Computed values

compound; system; theory; remark; result
bare Ag(111); etch step HCl(g) → Cl (on 3 Ag) + H (on 3 Ag) (HCl breaking its H-Cl bond), 1.15 nm² cell; transition-state theory on RPBE//r2SCAN+rVV10; not checked against measurements; "log10 of the rate of passing over the activation barrier in s⁻¹ per available site, gas reactant at 1 Torr, 25 °C -9.1; log10 of the rate of passing over the activation barrier in s⁻¹ per available site, gas reactant at 1 Torr, 250 °C -3.5; log10 of the rate of passing over the activation barrier in s⁻¹ per available site, gas reactant at 1 Torr, 600 °C -0.4"
hydrogen-terminated silicon (111) with one Si-H bond per top-layer atom; etch step (*Si)3Si• + COF2(g) → (*Si)3SiF + COF(g) (the dangling bond taking F from COF2), 1.15 nm² supercell; transition-state theory on HSE06-D3(BJ)//r2SCAN+rVV10; "this method missed its lab check on barriers; a lower path may exist; semilocal DFT tends to lower or remove radicals' barriers"; "log₁₀[r(1 Torr, 25 °C)/s⁻¹] for reaction from the gas phase (r per free site) -17.1; log₁₀[r(1 Torr, 250 °C)/s⁻¹] for reaction from the gas phase (r per free site) -8.5; log₁₀[r(1 Torr, 600 °C)/s⁻¹] for reaction from the gas phase (r per free site) -3.7; log10 of the forward rate constant (s⁻¹) at 25 °C, starting from the adsorbed reactant -9.3; log10 of the forward rate constant (s⁻¹) at 250 °C, starting from the adsorbed reactant 0.3"
adsorbate-free Ge-terminated Si(001) surface with 2×1 periodicity; reaction PH3(g) → PH2* + H* (dissociative adsorption) at the two atoms of one dimer (bare Ge and bare Ge), surface cell area 2.36 nm²; transition-state theory on RPBE//r2SCAN+rVV10; r2SCAN+rVV10 missed its lab check on barriers; "log10 of the gas-surface reaction rate in s⁻¹ per free site at a reactant gas pressure of 1 Torr and 400 °C -1.4; log10 of the gas-surface reaction rate in s⁻¹ per free site at a reactant gas pressure of 1 Torr and 600 °C -0.5; log10 of the gas-surface reaction rate in s⁻¹ per free site at a reactant gas pressure of 1 Torr and 800 °C 0.1; log10 of the gas-surface reaction rate in s⁻¹ per free site at a reactant gas pressure of 1 Torr and 1000 °C 0.5; base-10 logarithm of the rate constant (s⁻¹) at 400 °C, with the adsorbed state as the initial state 6.3; base-10 logarithm of the rate constant (s⁻¹) at 600 °C, with the adsorbed state as the initial state 7.7"
α-cristobalite SiO₂(101) surface with 4.9 single silanol groups/nm²; reaction O-H* + AlHMe2 → O-AlMe2* + H2 (first ligand exchange), 1.63 nm² surface cell; transition-state theory on HSE06-D3(BJ)//r2SCAN+rVV10 with a ωB97M-V cluster correction; r2SCAN+rVV10 missed its lab check on barriers; "log10 of the pseudo-first-order rate constant (s⁻¹) for reaction of a free site with the gas at 1 Torr and 400 °C 4.1; log_10 k(100 °C) for barrier crossing by the adsorbed reactant (k in s⁻¹) 3.8; log_10 k(200 °C) for barrier crossing by the adsorbed reactant (k in s⁻¹) 5.7; log_10 k(300 °C) for barrier crossing by the adsorbed reactant (k in s⁻¹) 6.9; log_10 k(400 °C) for barrier crossing by the adsorbed reactant (k in s⁻¹) 7.8"
amorphous-phase AlOF; ligand transfer F* + TiCl4 → Cl* + TiFCl3, which hands Cl to a top Al atom (originally bonded to 4 F and 2 O), surface unit cell of 1.39 nm²; transition-state theory on ωB97M-V//r2SCAN+rVV10; "r2SCAN+rVV10 missed its lab check on barriers; a higher saddle may lie on the way; a lower path may exist; one site of one small amorphous model; the barrier may be largely the molecule's release from another site; the products lie above the transition state; the starting site has a lower form"; "log10 of the rate of passing over the activation barrier in s⁻¹ per available site, gas reactant at 1 Torr, 350 °C -1.3; base-10 logarithm of the forward rate constant in s⁻¹ at 150 °C, with the adsorbed state as the initial state -6.8; base-10 logarithm of the forward rate constant in s⁻¹ at 250 °C, with the adsorbed state as the initial state -3.2; base-10 logarithm of the forward rate constant in s⁻¹ at 350 °C, with the adsorbed state as the initial state -0.8"
β-ZrF4(100); ligand transfer F* + TiCl4 → Cl* + TiFCl3, which hands Cl to a top Zr atom (originally bonded to 6 F), 1.54 nm² cell; transition-state theory on r2SCAN+rVV10; "this method missed its lab check on barriers; a higher saddle may lie on the way; a lower path may exist; the products lie above the transition state; the saddle may be that of another motion"; "log10 of the rate of passing over the activation barrier in s⁻¹ per available site, gas reactant at 1 Torr, 250 °C 4.3; log10 of the rate of passing over the activation barrier in s⁻¹ per available site, gas reactant at 1 Torr, 350 °C 3.6; base-10 logarithm of the forward rate constant in s⁻¹ at 150 °C, with the adsorbed state as the initial state 7.7; base-10 logarithm of the forward rate constant in s⁻¹ at 250 °C, with the adsorbed state as the initial state 8.7; base-10 logarithm of the forward rate constant in s⁻¹ at 350 °C, with the adsorbed state as the initial state 9.4"
AlN(10-10), with one NH2 on each top Al and one H on each top N; "reaction N-AlCl2* + NH3 → N-AlCl(NH2)* + HCl (co-reactant's ligand exchange; following N-H* + AlCl3 → N-AlCl2* + HCl; the grafted Al is bonded to one N and two NH2 of the surface), 0.93 nm² cell"; transition-state theory on ωB97M-V//r2SCAN+rVV10; "r2SCAN+rVV10 missed its lab check on barriers; a higher saddle may lie on the way; the products lie above the transition state"; "log10 of the gas-surface reaction rate in s⁻¹ per free site at a reactant gas pressure of 1 Torr and 100 °C -4.9; log10 of the gas-surface reaction rate in s⁻¹ per free site at a reactant gas pressure of 1 Torr and 200 °C -3.5; log10 of the gas-surface reaction rate in s⁻¹ per free site at a reactant gas pressure of 1 Torr and 300 °C -2.6; log10 of the gas-surface reaction rate in s⁻¹ per free site at a reactant gas pressure of 1 Torr and 400 °C -1.9; base-10 logarithm of the rate constant (s⁻¹) at 100 °C, with the adsorbed state as the initial state -0.3; base-10 logarithm of the rate constant (s⁻¹) at 200 °C, with the adsorbed state as the initial state 2.3"
β-Si₃N₄(0001) surface with 6.0 NH₂ and 6.0 NH groups per nm²; etch step (*N)2(*NH)Si(NH2) + HF(g) → (*N)(*NH)SiF(NH2) + *NH (HF breaking the Si-N back bond (to *N), with a neighbouring group of the surface as the proton's relay), surface unit cell of 1.50 nm²; transition-state theory on r2SCAN+rVV10; this method missed its lab check on barriers; "log10 of the rate of passing over the activation barrier in s⁻¹ per available site, gas reactant at 1 Torr, 250 °C -9.9; log10 of the rate of passing over the activation barrier in s⁻¹ per available site, gas reactant at 1 Torr, 600 °C -5.0; base-10 logarithm of the forward rate constant in s⁻¹ at 25 °C, with the adsorbed state as the initial state -21.4; base-10 logarithm of the forward rate constant in s⁻¹ at 250 °C, with the adsorbed state as the initial state -6.9; base-10 logarithm of the forward rate constant in s⁻¹ at 600 °C, with the adsorbed state as the initial state 0.8"
α-AlF₃(01-12) plus one AlF₃ unit; ligand transfer F* + NbCl5 → Cl* + NbFCl4, which hands Cl to the added Al atom (originally bonded to 5 F), surface unit cell of 1.92 nm²; transition-state theory on rev-vdW-DF2//r2SCAN+rVV10; "r2SCAN+rVV10 missed its lab check on barriers; a higher saddle may lie on the way; a lower path may exist; the barrier may be largely the molecule's release from another site; the products lie above the transition state"; "log10 of the rate of passing over the activation barrier in s⁻¹ per available site, gas reactant at 1 Torr, 350 °C 0.0; base-10 logarithm of the forward rate constant in s⁻¹ at 150 °C, with the adsorbed state as the initial state -3.8; base-10 logarithm of the forward rate constant in s⁻¹ at 250 °C, with the adsorbed state as the initial state -0.6; base-10 logarithm of the forward rate constant in s⁻¹ at 350 °C, with the adsorbed state as the initial state 1.6"
aminated (001) monoclinic HfO₂ covered by 3.8 bridging NH₂ and 3.8 bridging OH per square nanometre; etch step *Hf + *OH + HCl(g) → *Hf-Cl + H2O(g) (HCl turning OH into H2O), surface unit cell of 1.06 nm²; transition-state theory on rev-vdW-DF2//r2SCAN+rVV10; "not checked against measurements; the products lie above the transition state; the surface is metastable, as it has a lower form"; "log10 of the rate of passing over the activation barrier in s⁻¹ per available site, gas reactant at 1 Torr, 25 °C 4.9; log10 of the rate of passing over the activation barrier in s⁻¹ per available site, gas reactant at 1 Torr, 250 °C 3.8; log10 of the rate of passing over the activation barrier in s⁻¹ per available site, gas reactant at 1 Torr, 600 °C 3.4; base-10 logarithm of the forward rate constant in s⁻¹ at 25 °C, with the adsorbed state as the initial state 10.9; base-10 logarithm of the forward rate constant in s⁻¹ at 250 °C, with the adsorbed state as the initial state 11.3"
clean Ge(001)-(2×1) surface; "reaction GeH4(g) → GeH3* + H* (dissociative adsorption; GeH3 goes to the Ge atom and H to the Ga atom) at the two atoms of one dimer (bare Ge and bare Ga), surface cell area 2.56 nm²"; transition-state theory on RPBE//r2SCAN+rVV10; "r2SCAN+rVV10 missed its lab check on barriers; a lower path may exist"; "log10 of the gas-surface reaction rate in s⁻¹ per free site at a reactant gas pressure of 1 Torr and 300 °C -5.2; log10 of the gas-surface reaction rate in s⁻¹ per free site at a reactant gas pressure of 1 Torr and 400 °C -3.9; log10 of the gas-surface reaction rate in s⁻¹ per free site at a reactant gas pressure of 1 Torr and 500 °C -3.0"
bare IrO2(110); etch step CF4(g) → CF3 (on 1 Ir and 1 O) + F (on 1 Ir) (CF4 breaking its C-F bond), 1.20 nm² cell; transition-state theory on r2SCAN+rVV10; "not checked against measurements; a structure isn't fully relaxed"; "log10 of the rate of passing over the activation barrier in s⁻¹ per available site, gas reactant at 1 Torr, 25 °C -15.9; log10 of the rate of passing over the activation barrier in s⁻¹ per available site, gas reactant at 1 Torr, 250 °C -8.2; log10 of the rate of passing over the activation barrier in s⁻¹ per available site, gas reactant at 1 Torr, 600 °C -3.9; base-10 logarithm of the forward rate constant in s⁻¹ at 25 °C, with the adsorbed state as the initial state -14.9; base-10 logarithm of the forward rate constant in s⁻¹ at 250 °C, with the adsorbed state as the initial state -3.2; base-10 logarithm of the forward rate constant in s⁻¹ at 600 °C, with the adsorbed state as the initial state 3.1"
H-passivated Ge(100)-(2×1), each dimer atom bonded to one H; reaction Ge-H* + BCl3 → Ge-BCl2* + HCl (ligand exchange on a hydrogen-ended surface), surface cell area 1.28 nm²; transition-state theory on HSE06-D3(BJ)//r2SCAN+rVV10; not checked against measurements; "log10 of the gas-surface reaction rate in s⁻¹ per free site at a reactant gas pressure of 1 Torr and 100 °C -11.3; log10 of the gas-surface reaction rate in s⁻¹ per free site at a reactant gas pressure of 1 Torr and 200 °C -8.5; log10 of the gas-surface reaction rate in s⁻¹ per free site at a reactant gas pressure of 1 Torr and 300 °C -6.6; log10 of the gas-surface reaction rate in s⁻¹ per free site at a reactant gas pressure of 1 Torr and 400 °C -5.2; base-10 logarithm of the rate constant (s⁻¹) at 100 °C, with the adsorbed state as the initial state -5.0; base-10 logarithm of the rate constant (s⁻¹) at 200 °C, with the adsorbed state as the initial state -1.1"
clean GaAs(001)(2×4)-β2; "reaction AsH3(g) → AsH2* + H* (dissociative adsorption; AsH2 goes to the Ga atom and H to the As atom) at a threefold atom at the trench's edge and the dimer atom that it bears (bare Ga and bare As), surface cell area 2.55 nm²"; transition-state theory on RPBE//r2SCAN+rVV10; r2SCAN+rVV10 missed its lab check on barriers; "log10 of the gas-surface reaction rate in s⁻¹ per free site at a reactant gas pressure of 1 Torr and 400 °C -4.6; log10 of the gas-surface reaction rate in s⁻¹ per free site at a reactant gas pressure of 1 Torr and 550 °C -3.2; log10 of the gas-surface reaction rate in s⁻¹ per free site at a reactant gas pressure of 1 Torr and 700 °C -2.3"
fluorinated rutile SnO2(110), with 4.7 terminal F and 4.7 bridging F per nm²; etch step *SnF + HF(g) → *SnF-F + H (on 1 O) (HF splitting its H-F bond), 1.29 nm² supercell; transition-state theory on HSE06-D3(BJ)//r2SCAN+rVV10; "not checked against measurements; sensitive to the slab's thickness"; "log₁₀[r(1 Torr, 25 °C)/s⁻¹] for reaction from the gas phase (r per free site) -22.0; log₁₀[r(1 Torr, 250 °C)/s⁻¹] for reaction from the gas phase (r per free site) -11.9; log₁₀[r(1 Torr, 600 °C)/s⁻¹] for reaction from the gas phase (r per free site) -6.4; log10 of the forward rate constant (s⁻¹) at 25 °C, starting from the adsorbed reactant -17.6; log10 of the forward rate constant (s⁻¹) at 250 °C, starting from the adsorbed reactant -5.1; log10 of the forward rate constant (s⁻¹) at 600 °C, starting from the adsorbed reactant 1.5"